Computed values

Within r²SCAN, AlAuNb2 (I4/mmm, tetragonal) is found to have an Au NQCC (absolute value) of 306 MHz and a highest NQR transition frequency for Au of 153 MHz.
CdHgMg2S4 (I-42m, tetragonal) was studied in r²SCAN, where its Hg NQCC (absolute value) equals 24.0 MHz and its highest NQR transition frequency for Hg equals 12.0 MHz.
Ga3Ir2Ni (P4/mmm, tetragonal) was studied in r²SCAN, where its Ir NQCC (absolute value) equals 113 MHz and its highest NQR transition frequency for Ir equals 56.5 MHz.
Within r²SCAN, BiO2U2 (I4/mmm, tetragonal) is found to have an O NQCC (absolute value) of 0.174 MHz and a highest NQR transition frequency for O of 0.047 MHz.
F6HgKPd (C2, monoclinic) was studied in r²SCAN, where its Hg NQCC (absolute value) equals 186 MHz and its highest NQR transition frequency for Hg equals 94.4 MHz.
Within r²SCAN, CsO4OsRb2 (I-4m2, tetragonal) is found to have an Os NQCC (absolute value) of 1340 MHz and a highest NQR transition frequency for Os of 688 MHz.
Within r2SCAN+U+rVV10, KHgCrCl6 (P-31c) is found to have a Hg NQCC (absolute value) of 58.8 MHz, a highest NQR transition frequency for Hg of 29.4 MHz, an electric field gradient V_zz at Cr of -0.025 ×10²¹ V/m², a quadrupole asymmetry parameter for chromium of 0.33, a Cr NQCC (absolute value) of 0.091 MHz and a highest NQR transition frequency for Cr of 0.046 MHz.
As2Au2NaRb3 (Pm, monoclinic) was studied in r2SCAN+rVV10, where its Au NQCC (absolute value) equals 674 MHz and its highest NQR transition frequency for Au equals 339 MHz.